{"compound": "unsupported (110) nanosheet comprising 12 cationic layers of orthorhombic Pca21-ZrO2", "system": "bulk polarization along c, pristine surfaces", "method": "r2SCAN+rVV10", "remark": "not checked against measurements", "projection of the mid-slab polar displacement onto its bulk direction, normalized by the bulk magnitude [%]": 100, "in-plane polar displacement of cations relative to anions at the film centre (magnitude) [Å]": 0.289, "absolute value of the out-of-plane polar displacement u_OOP (cations relative to anions, slab centre) [Å]": 0.000}
{"compound": "unsupported (010) nanosheet comprising 6 cationic layers of orthorhombic Pca21-HfO2", "system": "polar c axis, 1 × (3 O → 2 N) per 26 Å² cell on each surface", "method": "r2SCAN+rVV10", "remark": "not checked against measurements", "projection of the mid-slab polar displacement onto its bulk direction, normalized by the bulk magnitude [%]": 97, "in-plane polar displacement of cations relative to anions at the film centre (magnitude) [Å]": 0.280, "absolute value of the out-of-plane polar displacement u_OOP (cations relative to anions, slab centre) [Å]": 0.000}
{"compound": "unsupported (101) nanosheet comprising 8 cationic layers of orthorhombic Pca21-Hf0.5Zr0.5O2", "system": "Ps along c, interleaved Hf and Zr atomic layers, H⁺(ads) on the negative surface and NH2⁻(ads) on the positive, 1 each per 37 Å² cell", "method": "r2SCAN+rVV10", "remark": "not checked against measurements", "projection of the mid-slab polar displacement onto its bulk direction, normalized by the bulk magnitude [%]": 111, "in-plane polar displacement of cations relative to anions at the film centre (magnitude) [Å]": 0.225, "mid-film polar displacement δz (cations relative to anions, z toward the positive face) [Å]": 0.228}